First-principles data

Q: What does HSE06 give for a Si dangling bond (backed by two Si and one O) near the interface of Al-doped HfO2/SiO2 on Si(001) (0.5 Å into the Si from interface 4, the lower (001) face of Si against SiO2) (remark: one site in one model; this method failed its lab check)?
A: The transition level above valence band of Si (0/-1) is 1.13 eV, the transition level below conduction band of Si (0/-1) is 0.00 eV, the transition level above valence band of amorphous HfO2 (0/-1) is 4.69 eV, the transition level below conduction band of amorphous HfO2 (0/-1) is 0.87 eV, the transition level above valence band of amorphous SiO2 (0/-1) is 4.94 eV and the transition level below conduction band of amorphous SiO2 (0/-1) is 2.53 eV.

Task: estimate the TASK result for a Si dangling bond (backed by three Si, a centre of the Pb family) near the interface of SiO2/Si(110) (model 2) (2.2 Å into the Si from interface 2) (remark: one site in one model; the same calculation in HSE06 failed its lab check).
Answer: transition level above valence band of Si (0/-1) 0.60 eV

Q: What does TASK give for vacant N site near the junction of Si4O5N2 with the (001) surface of Si (1.9 Å into the amorphous Si4O5N2 from interface 2, at a site bonded to 3 Si) (remark: one site in one model; one charge is only metastable; a lower state of another sort isn't counted; the same calculation in HSE06 missed its lab check)?
A: The transition level above valence band of Si (0/-1) is 1.30 eV.

Task: estimate the r2SCAN result for interstitial H near the interface of Si3N4 on Si(001) (1.5 Å into the amorphous Si3N4 from interface 1, bonded to 1 N at charge +1, bonded to 1 Si at charge -1) (remark: one site in one model; the same calculation in HSE06 missed its lab check).
Answer: transition level above valence band of Si (+1/-1) 0.70 eV

Q: What does HSE06 give for a near-interface Si vacancy in HfO2/Si(001) (1.7 Å into the Si from interface 1, the upper (001) face of Si against HfO2, at a site bonded to 4 Si) (remark: one site in one model; a metastable level; not converged with the cell's size; this method missed its lab check)?
A: The transition level above valence band of Si (0/-1) is 0.66 eV, the transition level below conduction band of Si (0/-1) is 0.47 eV, the transition level above valence band of amorphous HfO2 (0/-1) is 2.85 eV and the transition level below conduction band of amorphous HfO2 (0/-1) is 2.70 eV.